DFT results

Within r²SCAN+U, Ni2Mn3Nb(PO4)6 in P1 is found to have an average Bader charge of Ni of 1.46 e, an average Bader charge of Mn of 1.98 e, an average Bader charge of Nb of 2.98 e, an average Bader charge of P of 3.90 e and an average Bader charge of O of -1.47 e.